Formula; System; Method; Remark; Result
substitutional Zn at the Si site 4.9 Å below the Ni/Si-terminated NiSi(111) surface; b < a < c setting; RPBE on rescaled rev-vdW-DF2 geometries; the same calculation in rev-vdW-DF2 missed its lab check on pure metals; E_sub (Zn replacing Si, solid Zn and Si as references) 0.63 eV
Br substituting for one Si atom at a depth of 0.4 Å in Si-terminated ZrSi2(021); axes c < a < b; r²SCAN+rVV10 on rescaled rev-vdW-DF2 geometries; the same calculation in rev-vdW-DF2 missed its lab check on pure metals; "formation energy of substitutional Br on the Si site relative to HBr(g) − 1/2 H2(g) and Si(s) -1.50 eV; segregation energy ΔE_seg referenced to a like site 5.3 Å beneath the surface (negative values favour this site) -3.29 eV"